Task: estimate the PBE result for a neutral vacant Si site (Va_Si) (site 1 of 2) in LaSi2NbO8 (space group I-4m2, #119) (36-atom cell).
Answer: net spin moment of the cell 4 μB and largest spin moment on one atom 0.623 μB

Task: estimate the LDA result for a Cl-on-N substitution (Cl_N) (site 2 of 2) in Hf2TiN3 (space group C2/m, #12) (1 in 15) (remark: doubtful: it includes the strain energy of another functional's geometry).
Answer: substitution energy 5.1 eV